Calculated properties

monoclinic hafnium oxide, $\mathrm{F_{O}}$–$\mathrm{V_{O}}$, O sites: CN = 4 to Hf, d$_{avg}$ = 2.20 Å, and CN = 3 to Hf, d$_{avg}$ = 2.08 Å, M = 1 μB (q = +2), 0 μB (q = +1), metastable at q = +2
functional: r2SCAN
remark: the pair isn't bound at some charges; this method missed its lab check
transition level above valence band (+2/+1): 2.68 eV
transition level below conduction band (+2/+1): 1.90 eV

zincblende silicon carbide, $\mathrm{V_{C}}$–$\mathrm{H_{i}}$, most stable geometry for each charge state
functional: r2SCAN
remark: not checked against measurements
transition level above valence band (+1/0): 1.64 eV
pressure coefficient of the transition level's height above the valence band (+1/0): 2 meV/GPa
pressure coefficient of the transition level's depth below the conduction band (+1/0): -4 meV/GPa

beta-silicon nitride, point defect $\mathrm{Sb_{Si}}$, total spin moment of 0 μB in the -1 charge state and 1 μB in the -2 charge state
functional: DD-r2SCAN
remark: it has rearranged away from the named sites
transition level above valence band (-1/-2): 5.63 eV
transition level below conduction band (-1/-2): 1.32 eV

low quartz (silica), point defect $\mathrm{Hg_{Si}}$, total magnetization (μB): 1 for q = -1, 0 for q = -2, metastable minimum for q = -1
functional: HISS
remark: this method missed its lab check
transition level above valence band (-1/-2): 4.18 eV
transition level below conduction band (-1/-2): 4.79 eV

c-silicon, $\mathrm{S_{Si}}$–$\mathrm{Sn_{Si}}$, total spin moment of 1 μB in the +1 charge state and 0 μB in the 0 charge state
functional: DD-r2SCAN
transition level above valence band (+1/0): 0.92 eV
transition level below conduction band (+1/0): 0.23 eV

monoclinic zirconia, point defect $\mathrm{Ta_{Zr}}$
functional: HSE06
remark: spin-orbit coupling matters here, and is left out; less sure for a partly filled d or f shell; a lower state may be missing; the host's gap may be too narrow; this method missed its lab check
transition level above valence band (+1/0): 4.63 eV
transition level below conduction band (+1/0): 0.63 eV
transition level above valence band (0/-1): 5.02 eV
transition level below conduction band (0/-1): 0.25 eV

tungstenite (tungsten disulfide) in P6$_3$/mmc, point defect $\mathrm{F_{S}}$
functional: HSE06
remark: this method missed its lab check
transition level above valence band (+1/0): 0.61 eV
transition level below conduction band (+1/0): 0.98 eV
transition level above valence band (0/-1): 1.35 eV
transition level below conduction band (0/-1): 0.24 eV